DFT-r2SCAN run on an extra Pd atom in amorphous TaB2, relaxed from the largest voids, mean over sites (remark: this method missed its lab check; a learned potential made the glass; other atoms move most in some hops; the glass settled further at some sites; single hops understate the barrier to diffusion) finished: single-hop diffusion barrier, easiest hop = 2.03 eV, E_sol at the saddle point of the easiest hop, referenced to bulk Pd = 2.82 eV
r²SCAN ΔSCF on r²SCAN+rVV10 geometries run on fluorine-passivated Si(100)-2×1 surface with a single F on every dimer atom, surface Si atom (bonded to 3 Si, and to O of the adsorbate; 1.5 Å below the adsorbate-free surface's top heavy atom) beside reacted Si(OEt)4 (split into C6H15FO3Si (with F from the slab, with no bond to the surface) and C2H5O (on Si)), coverage 0.85 per nm² (remark: its lab check passed, but had no case like this; other products may be lower) finished: Si 2p3/2 binding energy (referenced to the vacuum level of the adsorbate-free surface, calibrated to one measured line) = 106.18 eV, Si 2p3/2 relative binding energy (substrate line set to zero) = 0.64 eV, Si 2p3/2 BE shift from the substrate line (initial-state part only) = 0.24 eV, final-state contribution to the Si 2p3/2 core-level shift relative to the substrate peak = 0.40 eV
DD-PBE0 on HSE06 geometries run on monoclinic HfO2 (P21/c), Nb(Hf)–Sr(Hf) pair, charge 0, spin 1/2, about C1 symmetry, nucleus: Hf with 7 O at 2.03 to 2.22 Å, 3.08 Å from the atom with the most spin (remark: this charge is never the stable one; the isotropic part lacks core polarization) finished: isotropic hyperfine coupling constant of ¹⁷⁷Hf = -6.89 MHz, axial part (A∥ − A_iso)/2 of the ¹⁷⁷Hf hyperfine tensor = -0.32 MHz
DFT-r2SCAN run on Pt2Al3 (P-3m1), free-standing 0.63 nm thick (01-12) film, 9 atomic layers (remark: not checked against measurements) finished: energy per atom relative to the bulk crystal at 0 K = 0.506 eV per atom, (E − E_bulk)/A at 0 K (A the nominal surface area) = 1.61 J m⁻²